DFT results

| Formula | Space group | Case | Method | Density of states within about 0.4 eV of the Fermi level [states/eV per atom] |
|---|---|---|---|---|
| cubic AgSnBi | F4̄3m | neutral Sn antisite on the Ag site, supercell size: 24 atoms | HSE06 | 0.293 |
| Au3SnSb2 | I4/mmm | neutral Au vacancy (next to 5 Sb and 1 Sn), 30-atom cell | HISS | 0.326 |